First-principles data

strontium aluminum hafnium oxide (SrAl₂HfO₆) [Imm2] by DFT-r2SCAN -> formation energy from the elements -3.3 eV per atom